Compound & Space group & System & Method & Remark & Result \\
\hline
MnV5Te6 & P-31m & - & r²SCAN+rVV10 & the magnetic order is undecided & net magnetic moment 0.17 μB/atom \\
Cu3NiO5 & P-1 & - & r²SCAN+U & - & formation energy -0.83 eV/atom \\
ZnGa$_2$O$_2$ & P6$_3$/mmc & - & r2SCAN meta-GGA & - & formation energy -1.05 eV/atom \\
Ba$_2$ReO$_4$ & I4/mmm & - & HSE06 hybrid DFT & - & calculated least direct gap 2.67 eV; density 8.04 g/cm³ \\
Li$_2$MoTe$_3$ & Pc & - & r2SCAN meta-GGA & - & density 5.32 g/cm³; energy above competing phases 45 meV/atom; cohesive energy 3.30 eV/atom \\
CaAg2S2 & I41/amd & (103) surface & r2SCAN meta-GGA & - & surface energy 0.55 J/m2 \\
MgSnN$_2$ & I-42d & - & r2SCAN meta-GGA & - & volume 13.9 Å³/atom \\
SrSn$_2$Sb$_2$As$_4$ & P-3m1 & - & HSE06 with spin-orbit coupling & - & separation of the Weyl points nearest the Fermi level by HSE06 0.00 Å⁻¹; log10 of the conduction electrons per cm³ at 300 K by HSE06 19.2 \\
HfWN$_3$ & Pnma & - & HSE06 hybrid DFT & - & calculated band gap 0.00 eV \\
Nb$_7$V$_2$O$_9$ & P4/mmm & - & r2SCAN meta-GGA & - & volume 12.1 Å³/atom \\
RuIrSn6 & Cmce & no spin & r2SCAN meta-GGA & - & volume 22.4 Å³/atom \\
CeFeC2 & Cc & - & r2SCAN meta-GGA & - & net magnetic moment 0.00 μB/atom \\